Formula; Space group; Method; net magnetic moment μ [μB per atom]
monoclinic Ta4O9; C2/c, No. 15; HSE; 0.00
tetragonal Sr3Co8Si4; I4/mmm, No. 139; r²SCAN; 0.00
hexagonal CaNi4O8; P63/mmc, No. 194; r2SCAN+U+rVV10; 0.00
η-carbide-type Hf4Co2N; -; r²SCAN; 0.00
monoclinic Ge7SiO16; P2, No. 3; r²SCAN; 0.00
orthorhombic HfTiIn5; Cmmm, No. 65; r²SCAN; 0.00
tetragonal Pd3Au3Zn2Al4; P4/mmm, No. 123; r²SCAN; 0.00
tetragonal MgCdTe2; I-42d, No. 122; r²SCAN; 0.00